DFT results

PBEsol (partly with r²SCAN force constants) + T-matrix gives the point defect Mg_C in 4H-SiC (space group P6₃mc) (4H, Mg_C(k), q = 0, relaxed to an off-site Mg_i–V_C-like geometry) (remark: not checked against measurements; from a small supercell, whose images affect the defect strongly) a phonon frequency at the scattering resonance of 5.2 THz.
HSE06 (partly with r²SCAN force constants) + T-matrix predicts that the point defect La_C in cubic diamond (C) (charge state +1) (remark: not checked against measurements; from a small supercell, whose images affect the defect strongly) has a phonon frequency at the scattering resonance of 5.4 THz.